First-principles data

surface-bound CH3N(CH3)CH2CHNCH3 on aluminum-terminated NiAl(100) by rev-vdW-DF2 (remark: this method missed its lab check on binding energies) → adsorption free energy in the harmonic approximation at 200 °C and 10 Pa -1.82 eV, adsorption free energy in the harmonic approximation at 300 °C and 10 Pa -1.49 eV, adsorption free energy in the harmonic approximation at 400 °C and 10 Pa -1.16 eV
CH3CCH adsorbed on Al/Cu-terminated η2-CuAl(001) (axes b < c < a) by r2SCAN+rVV10//rev-vdW-DF2 (remark: the same calculation in rev-vdW-DF2 missed its lab check on binding energies) → adsorption free energy in the harmonic approximation at 200 °C and 10 Pa -0.66 eV, adsorption free energy in the harmonic approximation at 300 °C and 10 Pa -0.40 eV, adsorption free energy in the harmonic approximation at 400 °C and 10 Pa -0.15 eV
Al(N(CH3)2)2(Me-amd) adsorbed on Al-terminated θ-CuAl2(001), Me-amd: N,N'-dimethylacetamidinate by optB88-vdW//rev-vdW-DF2 (remark: the same calculation in rev-vdW-DF2 missed its lab check on binding energies) → adsorption free energy in the harmonic approximation at 400 °C and 10 Pa 0.06 eV
surface-bound SiH3I on silicon-terminated Mo5Si3(110) by r2SCAN+rVV10//rev-vdW-DF2 (remark: the same calculation in rev-vdW-DF2 missed its lab check on binding energies; some starts fell apart, so it may be short-lived) → adsorption free energy in the harmonic approximation at 200 °C and 10 Pa -0.30 eV, adsorption free energy in the harmonic approximation at 300 °C and 10 Pa -0.04 eV, adsorption free energy in the harmonic approximation at 400 °C and 10 Pa 0.21 eV
CH3CHCHN(CH3)CH3 adsorbed on Al-terminated Ni2Al3(10-11) by optB88-vdW//rev-vdW-DF2 (remark: the same calculation in rev-vdW-DF2 missed its lab check on binding energies) → adsorption free energy in the harmonic approximation at 200 °C and 10 Pa -0.79 eV, adsorption free energy in the harmonic approximation at 300 °C and 10 Pa -0.48 eV, adsorption free energy in the harmonic approximation at 400 °C and 10 Pa -0.17 eV
O2 adsorbed on Al/Ru-terminated RuAl(110) by RPBE//rev-vdW-DF2 (remark: the same calculation in rev-vdW-DF2 missed its lab check on binding energies; some starts fell apart, so it may be short-lived) → adsorption free energy in the harmonic approximation at 200 °C and 10 Pa -0.36 eV, adsorption free energy in the harmonic approximation at 300 °C and 10 Pa -0.11 eV, adsorption free energy in the harmonic approximation at 400 °C and 10 Pa 0.13 eV